Simulation summary

CN|Ge3|NC at +1.5% strain with 20×10¹² electrons per cm² | VASP (PBE, rigid bands) | Stark shift of E_g: -24 meV
2% tensile-strained Br–Ge1Si1–Br slab with a sheet electron concentration of 25×10¹² cm⁻² | DFT (r2SCAN) | Stark shift of E_g: 25 meV | capacitance-equivalent thickness (CET): 1.47 nm
Cl|Si2Ge1|H at −1.5% strain with 8×10¹² holes per cm² | Our DFT code (LDA, rigid bands) | Stark shift of E_g: -77 meV
CH3|Si6|H at −2% strain with 9×10¹² electrons per cm² | Our DFT code (LDA, rigid bands) | Stark shift of E_g: -56 meV | capacitance-equivalent thickness (CET): 1.83 nm